compound  space group  case  theory  remark  result  experimental value
MnPd2In  Fm-3m  +1.5% biaxial strain in the (001) plane  DFT (PBEsol)  -  N(E) within ~0.2 eV of EF 0.494 states/eV per atom; mean Fermi speed 6.731 10⁵ m/s; near-EF spin polarization -24.87 %; largest local magnetic moment (spin contribution) 3.963 μB; E(ε) − E(0) 0.721 meV/atom; mean in-plane normal stress in the tension-positive convention 0.405 GPa  unstrained MnPd2In (cubic, Fm-3m): ordered moment = 4.3 μB (for Mn, 4.2 K)
CaScS2  P4/mmm  on the lattice of CaYS2  TM  -  N(E) within ~0.2 eV of EF 0.407 states/eV per atom; mean Fermi speed 5.536 10⁵ m/s  -
Zr3SiSe  Cmcm  -  rSCAN  -  N(E) within ~0.2 eV of EF 0.472 states/eV per atom  -
cubic C1 Sn7  P-43m, cubic  under +4.5% shear between [001] and [110]  DFT (r2SCAN)  -  N(E) within ~0.2 eV of EF 0.300 states/eV per atom; E(ε) − E(0) 4.965 meV/atom; shear stress τ 1.217 GPa  -
HfMnAu4  P4/mmm  -  rSCAN  -  N(E) within ~0.2 eV of EF 0.351 states/eV per atom; near-EF spin polarization 14.96 %; largest local magnetic moment (spin contribution) 4.188 μB  -
triclinic As2 Cd2 Ge2 P2 Pb1 Sn1  P1, triclinic  biaxially strained by +1.6% in the (100) plane, cell otherwise fixed  DFT (PBEsol)  -  N(E) within ~0.2 eV of EF 0.136 states/eV per atom; E(ε) − E(0) 4.515 meV/atom; mean in-plane normal stress in the tension-positive convention 1.819 GPa  -
rhombohedral Ag1 In1 S1 Se1  R-3m, rhombohedral  fixed YAgSSe cell  hybrid DFT (HSE06)  -  N(E) within ~0.2 eV of EF 0.189 states/eV per atom  -
orthorhombic Ba4 Cd1 Zn1  Cmmm, orthorhombic  biaxially strained by -4.5% in the (001) plane, cell otherwise fixed  DFT (PBEsol)  -  N(E) within ~0.2 eV of EF 1.061 states/eV per atom; E(ε) − E(0) 21.96 meV/atom; mean in-plane normal stress in the tension-positive convention -2.049 GPa  -
hexagonal Co1 Rh1 Ta1  P63/mmc, hexagonal  (0001) in-plane biaxial strain of -1.5%  rSCAN  -  N(E) within ~0.2 eV of EF 0.856 states/eV per atom; E(ε) − E(0) 11.41 meV/atom; mean in-plane normal stress in the tension-positive convention -9.038 GPa  -
Y4N3  I4/mmm  -  hybrid DFT (HSE06)  -  N(E) within ~0.2 eV of EF 0.246 states/eV per atom  -
CaAlF6  Fm-3m  -  DFT (PBEsol)  -  N(E) within ~0.2 eV of EF 1.377 states/eV per atom; polycrystalline shear modulus in the Voigt-Reuss-Hill approximation 20.00 GPa; Young's modulus E in the Hill approximation 53.99 GPa; single-crystal elastic constant C11 145.0 GPa; single-crystal elastic constant C12 17.33 GPa; single-crystal elastic constant C44 6.70 GPa  -
orthorhombic Pb1 Si2 Sn3  Imm2, orthorhombic  -  PBEsol+D3  -  N(E) within ~0.2 eV of EF 0.084 states/eV per atom  -
orthorhombic Sc1 Tl1 Zr4  Cmmm, orthorhombic  -  N12  -  N(E) within ~0.2 eV of EF 1.175 states/eV per atom  -
tetragonal Ba1 Cd3 Pt1  I4mm, tetragonal  -  DFT (r2SCAN)  -  N(E) within ~0.2 eV of EF 0.466 states/eV per atom  -
monoclinic N3 Nb5 V1  Cm, monoclinic  -  r2SCAN+SOC  -  N(E) within ~0.2 eV of EF 0.421 states/eV per atom  -
V2Nb2CN  P3m1  -  DFT (PBEsol)  -  N(E) within ~0.2 eV of EF 0.464 states/eV per atom; polycrystalline shear modulus in the Voigt-Reuss-Hill approximation 114.4 GPa; Young's modulus E in the Hill approximation 295.6 GPa; single-crystal elastic constant C11 440.6 GPa; single-crystal elastic constant C12 133.1 GPa; single-crystal elastic constant C13 137.0 GPa  -
SrPd2SiSb  I4mm  -  LDA (VWN)  -  N(E) within ~0.2 eV of EF 0.511 states/eV per atom  -
cubic C1 Hf8 N1  Fm-3m, cubic  fixed Ti8CN cell  DFT (r2SCAN)  -  N(E) within ~0.2 eV of EF 0.690 states/eV per atom  -
trigonal Hf1 N4 Nb2 Zr1  P3m1, trigonal  -  hybrid DFT (HSE06)  -  N(E) within ~0.2 eV of EF 0.152 states/eV per atom  -
rhombohedral Nb1 W1  R3, rhombohedral  -  optB88-vdW  -  N(E) within ~0.2 eV of EF 0.934 states/eV per atom  -
tetragonal In1 Mg1 Pt2  P4/mmm, tetragonal  fixed MgNi2In cell  DFT (r2SCAN)  -  N(E) within ~0.2 eV of EF 0.355 states/eV per atom; mean Fermi speed 8.422 10⁵ m/s; Drude ħω_p (rms average over x, y and z) 7.864 eV; ħω_p,ab 7.651 eV; ħω_p,c 8.273 eV; (ρλ)_avg over directions 8.267 10⁻¹⁶ Ω m²  -
tetragonal Au1 Li1 Zr1  I4mm, tetragonal  fixed ZrAuCu cell  DFT (r2SCAN)  doubtful: the average over energy may be far from the value at the Fermi level itself, and can even change the other way  N(E) within ~0.2 eV of EF 0.456 states/eV per atom  -
La2AsTe  R-3m  -  vdW-DF3-opt1  -  N(E) within ~0.2 eV of EF 0.427 states/eV per atom; mean Fermi speed 5.670 10⁵ m/s  -
orthorhombic Ir1 La1 Ni1  Imma, orthorhombic  -  hybrid DFT (HSE06)  -  N(E) within ~0.2 eV of EF 0.463 states/eV per atom  -
Cu4S3O  I-42m  at 2.5 GPa  DFT (r2SCAN)  -  N(E) within ~0.2 eV of EF 0.414 states/eV per atom  -
gamma-CuTi-type TiAg  -  +0.8% uniaxial strain parallel to [110]  HISS  -  N(E) within ~0.2 eV of EF 0.291 states/eV per atom; mean Fermi speed 4.491 10⁵ m/s; E(ε) − E(0) 0.197 meV/atom; tension-positive uniaxial stress 0.464 GPa  -
tetragonal Pd5 Ti3  P4/mmm, tetragonal  (110) in-plane biaxial strain of +0.8%  DFT (r2SCAN)  -  N(E) within ~0.2 eV of EF 0.638 states/eV per atom; E(ε) − E(0) 1.904 meV/atom; mean in-plane normal stress in the tension-positive convention 2.381 GPa  -
hexagonal La1 Pt4 Zn1  P-6m2, hexagonal  -  DFT (PBEsol)  -  N(E) within ~0.2 eV of EF 0.681 states/eV per atom; polycrystalline shear modulus in the Voigt-Reuss-Hill approximation 59.50 GPa; Young's modulus E in the Hill approximation 160.7 GPa; single-crystal elastic constant C11 273.2 GPa; single-crystal elastic constant C12 131.5 GPa; single-crystal elastic constant C13 119.3 GPa  -
C49 TiSi2  Cmcm  +1% biaxial strain in the (100) plane  DFT (PBEsol)  -  N(E) within ~0.2 eV of EF 0.265 states/eV per atom; E(ε) − E(0) 2.307 meV/atom; mean in-plane normal stress in the tension-positive convention 2.608 GPa  -
rhombohedral Al2 B1 Ga1 Sb4  R3m, rhombohedral  -  SCAN+rVV10  -  N(E) within ~0.2 eV of EF 0.032 states/eV per atom  -
hexagonal Ag2 Ba1 Ge3  P6/mmm, hexagonal  -  DFT-LDA  doubtful  N(E) within ~0.2 eV of EF 0.424 states/eV per atom  -
orthorhombic Cu1 Ni1 Pt1 Sc1  Pmmm, orthorhombic  -  mBEEF  -  N(E) within ~0.2 eV of EF 0.230 states/eV per atom; mean Fermi speed 4.208 10⁵ m/s  -